Computed values

r2SCAN on HSE06 geometries run on baddeleyite-type HfO2, C_O–C_O, charge -1, spin 1/2, on the O site with 4 Hf at a mean 2.20 Å and the O site with 3 Hf at a mean 2.08 Å, about C1 symmetry, nucleus: Hf with 5 O at 2.03 to 2.21 Å and 2 C at 2.14 to 2.17 Å, 2.14 Å from the atom with the most spin (remark: hardly checked against measurements for such a metal; the orbital term is left out, and may be large; the isotropic part lacks core polarization) finished: isotropic ¹⁷⁷Hf hyperfine coupling a = -8.40 MHz, axial ¹⁷⁷Hf hyperfine coupling b (A∥ = a + 2b) = 1.19 MHz